{"compound": "Nb₄O₇", "space_group": "P1̄, no. 2", "method": "r2SCAN meta-GGA", "calculated VBM–CBM gap [eV]": 0.00}
{"compound": "BiCu₂SbS₄", "space_group": "Cm, no. 8", "method": "HSE06 hybrid DFT", "calculated VBM–CBM gap [eV]": 1.35}